First-principles data

Calculations on FeRuP4 (P2/m, no. 10) with WC (remark: doubtful: the gap is so narrow that the bands may be inverted) yield a mh* (harmonic average over directions) of 0.564 m0. Calculations on Hg2ZrSb (I-4m2, no. 119) ((001) in-plane biaxial strain of -2.4%) with PET-MAD-S 1.6 (machine-learned potential) yield a volume per atom of 21.6 Å³ per atom. With DFT (PBEsol), we obtain for NiCoCeAs2 (P4/nmm, no. 129) (under uniaxial strain of -3.6% in the [110] direction) a volume per atom of 15.4 Å³ per atom. With TM, we obtain for CoNbTaTi (F-43m, no. 216) an enthalpy of formation of -0.04 eV/atom. With HSE06+D3(BJ), we obtain for C22H19NOSe (P1, no. 1) (under 2 GPa) (remark: doubtful: the cell isn't fully relaxed) a softest optical mode frequency at q = 0 (negative if unstable) of 45.81 cm^-1. Calculations on brookite (TiO2) (sheared by +2.25% between the [010] and [001] axes) with Buckingham (force field) yield an energy relative to the unstrained structure of 2.638 meV per atom and a shear stress of 3.554 GPa. With r2SCAN meta-GGA, we obtain for Al2Co5V (R-3m, no. 166) (remark: doubtful) a cell length a of 4.027 Å, a lattice parameter c of 19.66 Å, a D_calc of 7.206 g cm⁻³ and a ⟨dNN⟩ of 2.452 Å. With BLYP, we obtain for CsNaOsO4 (I-4) a c33 of 23.58 GPa, a c44 of 4.11 GPa, a Hill-averaged Poisson ratio of 0.310, a longitudinal wave speed cL in a polycrystal of 2.371 km s⁻¹, a polycrystalline shear wave velocity of 1.243 km s⁻¹ and an elastic Debye temperature θD of 141.1 K. With SevenNet-0 (machine-learned potential), we obtain for Al3NiPd2Zr3 (P-62m, no. 189) (under uniaxial strain of +1% in the [11-20] direction) (remark: doubtful: it relaxed to a cell whose proportions differ from the given one's by over 8%) a volume per atom of 17.4 Å³ per atom. Calculations on ordered Ti0.5Zr0.5SSe (P-3m1, no. 164) with rVV10 yield an enthalpy of formation of -1.33 eV/atom. With GW (G0W0 from r2SCAN), we obtain for Cd5Hg2STe6 (Cm) (-2.4% biaxial strain in the (001) plane) a calculated band gap of 0.94 eV. With DFT (PBEsol), we obtain for Sn2La2O7 (Fd-3m, no. 227) (under uniaxial strain of -2% in the [001] direction) an effective mass of electrons of 0.35 m0.